Calculated properties

Si2SeCTe5 (space group P3m1, no. 156)
functional: r²SCAN+rVV10
remark: doubtful
D(E) averaged from about 0.2 eV below to about 0.2 eV above EF: 0.136 states/eV per atom

CoNiSbI (space group P3m1, no. 156)
functional: rSCAN
D(E) averaged from about 0.2 eV below to about 0.2 eV above EF: 0.649 states/eV per atom
average electron speed at the Fermi level: 2.687 10⁵ m/s
spin polarisation near the Fermi level: -26.87 %
largest single-site spin moment (m_max): 1.902 μB

AgYNF (space group P3m1)
functional: optB88-vdW
remark: doubtful
D(E) averaged from about 0.2 eV below to about 0.2 eV above EF: 0.266 states/eV per atom
average electron speed at the Fermi level: 2.651 10⁵ m/s

TiS (space group P4/nmm, no. 129), on the lattice of ZrS
functional: DFT-PBEsol
D(E) averaged from about 0.2 eV below to about 0.2 eV above EF: 1.000 states/eV per atom
average electron speed at the Fermi level: 3.726 10⁵ m/s

ordered Hf0.5Zr0.5 (space group P-3m1, no. 164), on the lattice of ZrTi
functional: DFT (r2SCAN)
D(E) averaged from about 0.2 eV below to about 0.2 eV above EF: 0.740 states/eV per atom
average electron speed at the Fermi level: 3.806 10⁵ m/s

Mg5In (space group P-62m, no. 189), +1.6% biaxial strain in the (0001) plane
functional: DFT-PBE
remark: doubtful
D(E) averaged from about 0.2 eV below to about 0.2 eV above EF: 0.424 states/eV per atom
total energy per atom referenced to zero strain: 2.082 meV/atom

ZrN (space group P6_3/mmc, no. 194)
functional: DFT (r2SCAN)
D(E) averaged from about 0.2 eV below to about 0.2 eV above EF: 0.305 states/eV per atom
average electron speed at the Fermi level: 6.288 10⁵ m/s

ZrNbRe2 (space group C2/m, no. 12)
functional: DFT (r2SCAN)
D(E) averaged from about 0.2 eV below to about 0.2 eV above EF: 0.524 states/eV per atom
average electron speed at the Fermi level: 6.321 10⁵ m/s

InPbTe (space group R-3m, no. 166), at 1.5 GPa
functional: rev-vdW-DF2
D(E) averaged from about 0.2 eV below to about 0.2 eV above EF: 0.213 states/eV per atom

SbNbS4 (space group Cmmm, no. 65)
functional: DFT (LDA)
D(E) averaged from about 0.2 eV below to about 0.2 eV above EF: 0.305 states/eV per atom

B2 CoAl (space group Pm-3m)
functional: DFT-PBEsol
D(E) averaged from about 0.2 eV below to about 0.2 eV above EF: 0.428 states/eV per atom
average electron speed at the Fermi level: 3.184 10⁵ m/s

TiW2 (space group I4/mmm, no. 139)
functional: PBE+SOC
D(E) averaged from about 0.2 eV below to about 0.2 eV above EF: 0.886 states/eV per atom
average electron speed at the Fermi level: 4.480 10⁵ m/s